DFT results

* Cd4Zn2Se3Te3 (Cm), -2.4% uniaxial strain along [010]: PBE volume 30.4 Å³ per atom
* B3 silver chloride, +1% uniaxial strain along [110]: RPBE calculated smallest direct gap 1.579 eV [lab value: unstrained AgCl (Fm-3m): smallest direct gap 5.15 eV]
* HfTa2TiO8 (Pm), at 8 GPa: HSE06 net moment 0.17 μB per atom
* SrAl2HfO6 (P4/mmm): PBEsol volume 9.9 Å³ per atom
* C11b Cr2Al (I4/mmm): RPBE calculated band gap 0.00 eV
* FeRe2CSn (P4/mmm): revPBE (remark: not the ground state; doubtful: it includes the strain energy of another functional's geometry) energy of formation 0.37 eV per atom
* cubic potassium tantalate, -3.6% biaxial strain in the (001) plane: PBEsol (remark: doubtful) hole mass (harmonic mean over directions) 1.395 m_e
* Ta4MoS10, isolated sheet, +3.2% biaxial strain in its plane: LDA density of states within about 0.2 eV of the Fermi level 0.545 states/eV per atom